GaCrO₃ [C2/c] | HSE06 | calculated smallest direct gap 4.76 eV | calculated band-gap energy (incl. SOC) 4.66 eV
Mg₇Al₁₆SnGe₈N₃₂ [I4̄2m] | r2SCANh | E_f -1.06 eV atom⁻¹
La₂AlTe [Cmcm] | r2SCAN+rVV10 | G 30 GPa | elastic modulus 76 GPa
Ca₄ZnO₅ [R3̄m] | r2SCAN+rVV10 | E_f -2.92 eV atom⁻¹
BaLaZnTe3 [Pnma] | r2SCAN+rVV10 | V/N 32.8 Å³ per atom
forsterite (Mg₂SiO₄) [Pnma] | r²SCAN | surface energy weighted by Wulff facet area fractions 1.41 J m-2 | proportion of the equilibrium particle surface occupied by the dominant facet type 29 % | particle flatness (Wulff model) 1.24 | elongation of the equilibrium morphology 1 | formation energy of a 5 nm nanoparticle -2.959 eV atom⁻¹
CaMgS₂ [R3̄m] | r²SCAN | V/N 20.2 Å³ per atom
AlGeTe₃ [P3̄1m] | r²SCAN | G 13 GPa | elastic modulus 31 GPa
CuAuInGaTe4 [I-4] | HSE06+D3 | magnetic moment 0.00 μB/atom
Li₂HgHfF₈ [I4̄] | r²SCAN | E_f -3.19 eV atom⁻¹
K₂Pd₃S₄ [Fddd] | r²SCAN | E_f -0.84 eV atom⁻¹
ordered Mg₀.₅Zn₀.₅Se [P4̄m2] | r2SCAN+rVV10 (remark: no self-trapped carrier was found) | hole self-trapping energy 0.00 eV